At the PBE0@PBE level, HfSn2GeO8 (Pmmm) (+0.8% biaxial strain in the (100) plane) shows a computed E_gap of 3.68 eV.
According to optB88-vdW, L12 MgAg₃ (Pm3̄m) (+1% biaxial strain in the (001) plane) has a computed E_gap of 0.00 eV.
At the AM05 level, monoclinic tungstia (P2₁/c) (+2.4% shear strain between [010] and [100]) (remark: doubtful: the cells may differ in a second way, such as a distortion that only some of them made, so their differences needn't come from the stated change) shows a computed E_gap of 1.31 eV. Experimentally, WO3 (P21/c) has a band gap of 2.7 eV (n-type).
At the GW (G₀W₀@PBE) level, hafnium(IV) silicate (Cmmm) shows a computed E_gap of 3.84 eV. Measurements on HfSiO4 (amorphous) find a band gap of 6.0 eV.
At the PBE+D3(BJ) level, AuIn₂ intermetallic (Fm3̄m) shows a computed E_gap of 0.00 eV. As measured, it has a band gap of 0 eV (a metal, no gap).
At the PBE level, delafossite copper aluminum dioxide (R3̄m) (-1.2% biaxial strain in the (0001) plane) shows a computed E_gap of 1.80 eV.
According to PBEsol, HfZrO4 (Pc) (-1.5% biaxial strain in the (001) plane, other dimensions held) has a computed E_gap of 4.07 eV.
According to HSE06, HgZnAsI (P3m1) has a computed E_gap of 0.57 eV.
According to LDA, ordered Ge₀.₁₂₅Si₀.₈₇₅ (R3m) has a computed E_gap of 0.44 eV.
According to HSE06@PBE, ordered Mg₀.₂₅Cd₀.₂₅Hg₀.₅S (Pmm2) has a computed E_gap of 1.61 eV.
At the r2SCAN level, TiTaRu₂ intermetallic (P4/mmm) (on the lattice of TiWRu2) shows a computed E_gap of 0.00 eV.
At the PBEsol level, ordered SrZr₀.₅Ti₀.₅O₃ (P4/mcc) shows a computed E_gap of 2.61 eV.
At the PBE level, Li₄CuAsF₃ (P6/mmm) shows a computed E_gap of 0.00 eV.
According to LDA, rock-salt aluminium nitride has a computed E_gap of 4.47 eV. Experimentally, AlN (2H, P63mc) has a band gap of 6.2 eV (300 K).
At the HSE06@PBE level, calcium lead zirconium oxide (CaPbZr₂O₆) (P4/mmm) shows a computed E_gap of 4.27 eV.
According to PBE, an atomically thin sheet of VSSe (remark: doubtful: the gap is so narrow that the bands may be crossed or inverted) has a computed E_gap of 0.08 eV.